* Zn3Zr [P63/mmc, No. 194], (0001) surface, slab thickness = 10.8 Å: HSE06 calculated electronic band gap 0.0 eV
* CuPd2Pt [Cmcm, No. 63], (010) surface, slab thickness = 7.7 Å: HSE06 calculated electronic band gap 0.0 eV
* IrSc2Mg [P4/mmm, No. 123], (110) surface, slab thickness = 13.2 Å: HSE03 calculated electronic band gap 0.0 eV
* Mg6Ca3SbP2As3 [P31m, No. 157]: HLE17 calculated electronic band gap 1.8 eV
* CsLiCl2 [P4/nmm], (001) surface, 9.4 Å film: HISS calculated electronic band gap 6.6 eV
* Ca6S2OCl6 [P-31m, No. 162]: rVV10 calculated electronic band gap 3.6 eV
* Hf2TiNi2 [Immm]: HSE06 calculated electronic band gap 0.0 eV
* SrCdAsI [R-3m], sheet, 1 layer: optB88-vdW calculated electronic band gap 0.7 eV
* Sc4Y5Mg [P4/mmm, No. 123], (110) surface, slab thickness = 4.9 Å: HISS calculated electronic band gap 0.0 eV
* Zr4Pb3SrSe12 [Pm, No. 6]: HSE06 calculated electronic band gap 1.4 eV
* BaLi2GeO4 [I-42m, No. 121], (100) surface, slab thickness = 5.4 Å: r²SCAN calculated electronic band gap 3.4 eV
* RuWB4 [P-6m2, No. 187], (11-20) surface, slab thickness = 8.7 Å: HSE06 calculated electronic band gap 0.0 eV